Simulation summary

According to DFT (PBE), La₃Ga (space group Pm3̄m) has a net moment of 0.0 μB/atom.